Simulation summary

crystal	space group	system	theory	density of states N(E) averaged over approximately E$_{F}$ ± 0.2 eV [states/eV per atom]
Ag$_{5}$CuSn$_{2}$	#25	+0.5% [010] uniaxial strain	PW91	0.284